DFT results

At the r2SCAN+rVV10 level, InAlSn3N4 (space group Pc) shows a total magnetic moment per atom of 0.00 μB per atom.